First-principles data

1. B2CS in R3m, at 1.5 GPa: PBEsol me* 0.35 m₀
2. monoclinic Li7Mn4IrO12 in C2, no. 5: r2SCAN me* 2.40 m₀
3. Rb4HgP2 in R-3m, on the lattice of K4HgP2: rev-vdW-DF2 me* 0.28 m₀
4. K2TaSbO6 in P4/mmm, +3% uniaxial strain along [110]: r2SCAN me* 0.25 m₀
5. cubic silver metavanadate (AgVO3) in Fd-3m, no. 227, constrained to the AgTaO3 lattice: PBE me* 0.43 m₀
6. monoclinic Ca2Mg4AsBi3 in Cm, no. 8, [001] axis strained uniaxially by -1.2%: PBE me* 0.06 m₀
7. orthorhombic Mo2STe3 in Imm2, no. 44: r2SCAN+rVV10 me* 0.61 m₀
8. monoclinic Si2GeO6 in C2, no. 5, +1.6% (001) biaxial strain: GLLB-SC me* 0.59 m₀